Simulation summary

With LDA on r²SCAN+rVV10 geometries, we obtain for a short-circuited Pt(110)/HfO2(001)/Pt(110) capacitor with a monoclinic (P21/c) film (8 cation planes, film clamped to the polar phase's lattice, twofold axis a along the polar phase's long axis, fcc Pt strained to the film, abrupt single-domain model) (remark: not checked against measurements; the electrode is strained by up to 6.2%; an electrode reconstructed; an electrode reconstructed in the reference capacitor) a change in the capacitor's total energy on going from the polar film to this phase of -28 meV per formula unit and an energy relative to the polar capacitor attributable to the two interfaces plus the field of 0.17 J/m².
Calculations on a shorted capacitor of tetragonal (P42/nmc) Hf0.5Zr0.5O2 (100) between O-ended IrO2(100) electrodes (8 cation planes thick, ordered alloy, clamped to the polar phase's lattice, pseudocubic indices, fourfold axis in the plane along the polar phase's long axis, rutile IrO2 strained to fit the film, abrupt single-domain model) with spin-polarized r²SCAN+rVV10 on geometries relaxed without spin (remark: not checked against measurements; an electrode reconstructed; the reference film became distorted at an interface) yield a change in the capacitor's total energy on going from the polar film to this phase of -15 meV per formula unit.